Computed values

Task: estimate the DFT-LDA result for a Cd(Ir) center (12-fold site) in Ir3Si in I4/mcm, #140 (16.7% Cd doping).
Answer: mean density of states in a window of roughly ±0.4 eV centred on E_F 0.489 states/eV per atom

Q: What does r2SCAN+SOC give for a Vac(Ti)[0] center in Ti2V8GeSi5 in P1, #1 (32 atoms/cell)?
A: The mean density of states in a window of roughly ±0.4 eV centred on E_F is 0.722 states/eV per atom.

Task: estimate the r2SCAN meta-GGA result for a B(N) center (next to 3 Mo and 3 Ru) in TiMo2RuN4 in P-3m1, #164 (1 in every 16 substituted).
Answer: mean density of states in a window of roughly ±0.4 eV centred on E_F 0.547 states/eV per atom

Q: What does OFR2 give for DyNi4Cd in F-43m, #216 (remark: not the ground state)?
A: The mean density of states in a window of roughly ±0.4 eV centred on E_F is 1.469 states/eV per atom, the spin polarization near E_F is -46.04 % and the maximum spin magnetic moment on a single atom is 4.635 μ_B.

Q: What does r2SCAN meta-GGA give for Zr3Mo3N4 in R32, #155?
A: The mean density of states in a window of roughly ±0.4 eV centred on E_F is 0.474 states/eV per atom.

Q: What does HSE06 hybrid DFT give for CaLaPdCu in Amm2?
A: The mean density of states in a window of roughly ±0.4 eV centred on E_F is 0.556 states/eV per atom.

Task: estimate the revTPSS result for SbAs3 in Fdd2, #43.
Answer: mean density of states in a window of roughly ±0.4 eV centred on E_F 0.132 states/eV per atom

Task: estimate the HSEsol result for a neutral O vacancy in CaCu3O4 in Pm-3n (32-atom cell).
Answer: mean density of states in a window of roughly ±0.4 eV centred on E_F 0.262 states/eV per atom

Q: What does optB88-vdW give for delta-Al3Ni2 in P-3m1, #164?
A: The mean density of states in a window of roughly ±0.4 eV centred on E_F is 0.287 states/eV per atom.

Task: estimate the vdW-DF3-opt1 result for Ti2V5W5 in P3m1, #156.
Answer: mean density of states in a window of roughly ±0.4 eV centred on E_F 1.219 states/eV per atom

Q: What does TM give for a V(Pt)[0] center (site 3 of 4) in La2MnPt9 in P4/mmm, #123 (24 atoms/cell)?
A: The mean density of states in a window of roughly ±0.4 eV centred on E_F is 0.662 states/eV per atom, the spin polarization near E_F is 9.00 %, the cell spin magnetic moment is 9.146 μ_B and the maximum spin magnetic moment on a single atom is 3.921 μ_B.

Q: What does HSEsol give for a Sb(Se) center (site 5 of 5) in Hf3TiSe5Te3 in P3m1, #156 (20% Sb doping)?
A: The mean density of states in a window of roughly ±0.4 eV centred on E_F is 0.211 states/eV per atom.